Computed values

Q: What does rev-vdW-DF2 give for an ordered monolayer of the carboxylic acid C8H8O2 (R-COOH → RCOO* + H*, R = benzyl, H* on a surface anion) on adsorbate-free monoclinic HfO₂(1̄11) surface (remark: not checked against measurements; a small difference, which magnifies errors)?
A: The incremental reaction energy per added molecule (2.29 → 4.58 nm⁻², negative if exothermic) is -1.5 eV.

Q: What does r2SCAN meta-GGA give for interstitial hydrogen next to an oxygen vacancy in hafnium zirconate (Pc) (on the O site with 1 Hf + 2 Zr neighbours at a mean 2.11 Å, net spin 1 μB at charge -2 and 0 μB at charge -3) (remark: one charge would lose its carrier to a band; the host itself traps this carrier about as well; this method missed its lab check)?
A: The (2−/3−) CTL above the VBM is 4.62 eV and the (2−/3−) CTL below the CBM is -0.16 eV.

Task: estimate the r2SCAN meta-GGA result for interstitial hydrogen next to silicon-site titanium in β-trisilicon tetranitride (P6₃/m) (net spin 1 μB at charge 0 and 0 μB at charge -1, in a metastable form at charge 0) (remark: a lower electronic state was found; one vibration describes it poorly; from an extrapolated curve; such values missed their lab check).
Answer: SHR in charge state 0, from the geometry of charge state -1 9.6

Task: estimate the r²SCAN on HSE06 geometries result for zirconium-site lead in baddeleyite (zirconium(IV) oxide) (charge +1, spin 1/2, about C1 symmetry, nucleus: Zr with 7 O at 2.06 to 2.28 Å, 2.13 Å from the atom with the most spin) (remark: the isotropic part is numerically unsure by about 3 MHz; the isotropic part lacks core polarization; in a test radical the isotropic part was over 25% off the all-electron value).
Answer: a_iso(⁹¹Zr) 7.66 MHz

Q: What does HSE06 on r²SCAN geometries give for an O atom (bonded to 1 In, 1 Ga and 2 Zn at 1.87 to 2.37 Å) in amorphous InGaZnO4 (cooled at 3 K/ps) (defect-free, quenched sample 6) (remark: such values missed their lab check; a learned potential made the glass)?
A: The C_Q (e²qQ/h) of ¹⁷O is 3.00 MHz.

Task: estimate the optB88-vdW//rev-vdW-DF2 result for the reaction IrCp(CO)2* → IrCp(CO)* + CO* on Ir(111) precovered with 3.7 NH per nm² (1.61 nm² cell) (remark: the same calculation in rev-vdW-DF2 missed its lab check on clean surfaces' barriers; the layer has a lower arrangement that the search missed; the search may have missed a lower arrangement of the layer).
Answer: apparent activation energy relative to the gas-phase reactant -2.38 eV

Q: What does rev-vdW-DF2 give for an ordered monolayer of the thiol C6H6S (R-SH → RS* + H*, R = phenyl, H* on a surface anion) on bare α-Al2O3(1-102) (4.11 molecules per nm², 2 per cell) (remark: not checked against measurements)?
A: The energy change per molecule on reaction of the gas with the uncoated surface (negative if energy is released) is -1.58 eV and the reaction energy per unit area relative to the uncoated surface and gas-phase molecules (negative = favorable) is -6.5 eV/nm².

Task: estimate the DFT (PBEsol) result for an ordered substitutional alloy with Cd occupying 1/8 of the In sites in indium monophosphide (F4̄3m) (neutral In7CdP8 cell of symmetry F-43m, in shear on (111) along [11-2], other stresses relaxed).
Answer: shear stress (true) at 21% applied shear strain 2.98 GPa, shear stress (true) at 24.5% applied shear strain 3.26 GPa, shear stress (true) at 28% applied shear strain 3.47 GPa, shear stress (true) at 31.5% applied shear strain 3.62 GPa, shear stress (true) at 35% applied shear strain 3.71 GPa and shear stress (true) at 38.5% applied shear strain 3.71 GPa

Task: estimate the LC-ωPBE-D3(BJ)/SMD//B3LYP-D4 result for the cleavage of the Si–O bond by aqueous OH⁻ in the SiF₃-OSi(OH)₃ cluster model of SiO₂ (1 further explicit water, etchant at 1 mol/L, associative path) (remark: this method missed its lab check; with so few waters the separated reactants lie too high, so the etchant seems too reactive).
Answer: Gibbs energy ΔG of the post-reactive complex relative to the reactants at infinite separation (25 °C) -106.1 kJ mol⁻¹

Q: What does r²SCAN+rVV10 give for interstitial Mn in In3AlAs4 (P-43m) (an ordered alloy) (remark: a lower state may be missing)?
A: The number of singly occupied orbitals in the +2 charge state is 5 and the m_loc(Mn), q = +2, PAW-sphere projection is 4.16 μB.

Q: What does HSE06 on r²SCAN geometries give for an In atom (bonded to 6 O at 2.07 to 2.33 Å) in amorphous In-Zn oxide (In:Zn = 1:1) (defect-free, quenched sample 5) (remark: such values missed their lab check, which had only other elements; a learned potential made the glass)?
A: The ¹¹⁵In nuclear quadrupole coupling constant (C_Q) is -228 MHz.

Task: estimate the r²SCAN+rVV10 result for polar orthorhombic (Pca21) Hf0.5Zr0.5O2 with Sn on 6.25% of the cation sites ((001) film at 0% biaxial strain, one quasi-random Hf15Zr15Sn2O64 cell, uniform polarization reversal with the polar and spacer layers swapping roles) (remark: this method missed its lab check; real films switch at far lower fields).
Answer: intrinsic coercive field for forward switching, from the steepest slope of the energy path 13.5 MV/cm and ideal coercive field from the steepest point of the switching energy profile, backward 13.3 MV/cm

Task: estimate the HSE06 ΔSCF on r²SCAN geometries result for an O atom (of a hydroxyl; neighbours Zn at 2.04 Å (which has 5 O), In at 2.23 Å (5 O), In at 2.36 Å (6 O); H at 0.992 Å; 0.99 Å from the defect) at interstitial H (charge +1; as a hydroxyl; nearest metals Zn at 2.4 Å, In at 2.6 Å, Zn at 2.7 Å, In at 2.7 Å and In at 2.8 Å) in amorphous In-Zn oxide (In:Zn = 5:1) (remark: a learned potential made the glass; without the cell's charged background, about 0.2 eV higher per unit of positive charge).
Answer: O 1s core-level shift (CLS) from the mean O binding energy in the pristine film 1.58 eV

Task: estimate the r²SCAN+rVV10 result for the band of the rock of CH3 bonded to N (mixed with the rock of CH3 bonded to C; the higher in wavenumber of 2 such; 3 modes per cell) at the reacting site after the step N-H* + Hf(NEtMe)4 → N-Hf(NEtMe)3* + HNEtMe on NH₂/H-terminated AlN(101̄0) (one NH₂ on each surface Al, one H on each surface N) (0.9 nm² cell) (remark: not checked against measurements; noisy force constants; the product may have lower forms).
Answer: IIR per cell (E ⊥ surface) 4.9 km/mol

Task: estimate the r²SCAN-D4//ωB97X-D3(BJ) result for gas-phase ligand exchange between TiF₄ and Ga(CH₃)₃ to form Ti(CH₃)F₃ and Ga(CH₃)₂F (remark: not checked against measurements).
Answer: ΔrH(298 K) 61.8 kJ mol⁻¹

Q: What does DFT (PBEsol) give for cubic cobalt metal (Fm3̄m) (in tension along [100], other stresses relaxed) (remark: past the first instability in PBEsol)?
A: The separation of the neighboring cobalt atoms pulled apart most under tensile loading to 15% strain is 2.600 Å, the separation of the neighboring cobalt atoms pulled apart most under tensile loading to 17.5% strain is 2.629 Å, the separation of the neighboring cobalt atoms pulled apart most under tensile loading to 20% strain is 2.660 Å, the separation of the neighboring cobalt atoms pulled apart most under tensile loading to 22.5% strain is 2.690 Å, the separation of the neighboring cobalt atoms pulled apart most under tensile loading to 25% strain is 2.720 Å and the separation of the neighboring cobalt atoms pulled apart most under tensile loading to 27.5% strain is 2.752 Å.

Task: estimate the LC-ωPBE-D3(BJ)/SMD//B3LYP-D4 result for the aqueous cleavage of the Si-O bond of Si(OH)3-OH by water (helped by H2PO4⁻) (3 further explicit waters, etchant at 1 mol/L, associative path) (remark: this method missed its lab check; the change with temperature is unreliable).
Answer: lg(k/s⁻¹) per bond from Eyring theory at 80 °C and c(etchant) = 1 mol/L 2.8 and lg(k/s⁻¹) per bond from Eyring theory at 160 °C and c(etchant) = 1 mol/L 2.7

Q: What does RPBE on r²SCAN geometries give for interstitial manganese in cubic columbium (Im3̄m) (remark: not checked against measurements)?
A: The solution energy of Mn relative to bulk Mn is 2.42 eV.

Task: estimate the r²SCAN+rVV10 result for Zr adatom on free-standing single-layer hexagonal BN with an SW defect (at its deepest site) (remark: the atom heals the defect).
Answer: out-of-plane position relative to the sheet center plane -2.16 Å, Zr Bader charge 0.41 e, Hirshfeld atomic spin moment, Zr 3.11 μB, M_tot 4 μB, nearest-neighbor Zr–N distance 2.58 Å and nearest-neighbor Zr–B distance 2.60 Å

Q: What does LAK on r²SCAN geometries give for a Zn atom (bonded to 4 O; 2.79 Å from the defect) at an O vacancy (charge +2; the missing O was bonded to 1 In and 2 Ga; nearest metals Ga at 2.3 Å, Ga at 2.4 Å, In at 2.6 Å, Zn at 2.8 Å and Ga at 3.1 Å) in amorphous multicomponent oxide with In, Ga and Zn cations in a mole ratio of 2:3:1 (remark: such values missed their lab check; a learned potential made the glass; includes a lasting rearrangement of the glass)?
A: The C_Q (e²qQ/h) of ⁶⁷Zn is 18.0 MHz.

Q: What does binary-encounter-Bethe (BEB) theory on G0W0 levels//ωB97X-D3(BJ) give for gaseous AsMe2(NEtMe) (name: (ethylmethylamino)dimethylarsine) (remark: this method missed its lab check)?
A: The total electron-impact ionization cross section at the peak is 22.4 Å².

Q: What does rev-vdW-DF2 give for the reaction Ni(acac)2* → Ni(CH3C(O)CHC(CH2)O)(acac)* + H* on Ni/Si-terminated NiSi(111) precovered with 3.9 I per nm² (1.54 nm² cell, acac: acetylacetonate)?
A: The transition-state C–H bond length for the bond being broken is 1.79 Å, the transition-state imaginary-mode wavenumber with immobile slab atoms, sign dropped is 380 cm-1, the net QTAIM charge on the adsorbate in the transition state is -2.59 e and the ZPE correction to Ea,fwd is -0.18 eV.

Task: estimate the CCSD(T)//ωB97X-D3(BJ) result for the gas-phase dissociative electron attachment e⁻ + ZrCp(OH)2 → ZrCp(OH) + OH⁻ (remark: not checked against measurements).
Answer: thermodynamic energy threshold E_thr at 0 K 3.73 eV

Q: What does r²SCAN+rVV10//rev-vdW-DF2 give for the surface reaction Ta(CH₃)₂(NH)Cl₂* → Ta(CH₃)(NH)Cl₂* + CH₃* on the N termination of ε-phase TaN(101̄1) (remark: this method puts whole depositions too far uphill)?
A: The reaction energy relative to isolated adsorbed species, without coadsorbate interactions is -1.21 eV.

Q: What does r2SCAN meta-GGA give for the ferroelectric orthorhombic phase of ZrO₂ with 12.5% Ce on cation sites, the dopants filling neighbouring cation layers perpendicular to [100] one after another (stress-free, Zr28Ce4O64 cell, single domain, axis 1 the long one and 3 along the polarization as counted from fluorite) (remark: not checked against measurements)?
A: The d33 is -3.1 pm/V, the d31 is -3.4 pm/V, the d32 is -3.4 pm/V, the d15 is -3.3 pm/V, the d24 is 8.9 pm/V and the effective piezoelectric coefficient d33,f of a clamped film along c is -5.22 pm/V.

Q: What does r²SCAN+rVV10 on rev-vdW-DF2 geometries give for an ordered monolayer of the phosphonic acid C8H19O3P (R-PO(OH)2 → RPO3H* + ½ H2, R = octyl) on clean ZrN(100) surface (4.77 molecules per nm², 1 per cell) (remark: this kind of calculation missed its lab check; such changes were mostly too negative)?
A: The work function difference (coated minus uncoated) is 0.34 eV.

Q: What does r2SCAN meta-GGA give for an As dangling bond (backed by two Ga and one As) with S in place of the As near the interface of Al2O3 on As-terminated GaAs(001) (1.2 Å into the GaAs from interface 2, the lower As-terminated (001) face of GaAs against Al2O3) (remark: one site in one model; shallow levels aren't counted)?
A: The stable charge state at the VBM of GaAs is 0.00 e and the stable charge state for the Fermi level at the GaAs conduction band minimum is -2 e.

Task: estimate the r²SCAN-D4/SMD//B3LYP-D4 result for the aqueous oxidation of the Si-Si bond of SiF-Si at a corner of a ten-atom cage cut from silicon and capped with H, as on a (111) face (a cluster model of silicon) by H2O2 with NH3 (3 further explicit waters, etchant at 1 mol/L, its parts already together, multistep oxidation) (remark: this method missed its lab check).
Answer: Gibbs energy of activation at 25 °C taken as the largest increase from the reactants or any preceding minimum 34.3 kJ mol⁻¹ and common logarithm of the transition-state theory (TST) rate per bond per second with 1 molar pre-associated etchant at 25 °C 6.8

Q: What does r²SCAN ΔSCF on r²SCAN+rVV10 geometries give for a surface O atom (bonded to H and Si, and to Al of the adsorbate; 0.1 Å below the adsorbate-free surface's top heavy atom) beside the adsorbed product of the step O-AlEt2* → O-AlHEt* + CH2=CH2 (earlier: AlEt3 monomer binds at O-H and loses Et as C2H6) on silanol-terminated SiO₂ (α-cristobalite, (101) face) with 4.9 single ≡Si–OH sites per nm² (coverage 0.61 per nm²) (remark: its lab check passed, but had no case like this; the product may have lower forms)?
A: The O 1s binding energy (referenced to the vacuum level of the adsorbate-free surface, calibrated to one measured line) is 539.98 eV, the ΔEB(O 1s) relative to the substrate line is 2.01 eV, the O 1s core-level shift excluding final-state screening, relative to the same line of the substrate is 1.68 eV and the final-state relaxation term in BE(O 1s) − BE(substrate O 1s) is 0.33 eV.

Q: What does optB86b-vdW on r²SCAN geometries give for vacancy-mediated migration of zinc in cubic zirconium(IV) carbide (Fm3̄m) (on C's site, paired with a vacancy of C) (remark: the same calculation in r2SCAN missed its lab check)?
A: The Ea for diffusion at constant cv is 3.18 eV.

Q: What does ωB97M-V//ωB97X-D3(BJ) give for gaseous V(N(CH3)2)3(HCOO)?
A: The spin multiplicity M of the ground electronic state is 2.

Task: estimate the HSE06 hybrid DFT result for gallium-site titanium in zincblende gallium(III) antimonide (in its lowest form at each charge) (remark: not checked against measurements).
Answer: triply degenerate eigenvalue of the elastic dipole tensor (q = -1, EF = Ev, > 0 for dilatation of the crystal) 3.2 eV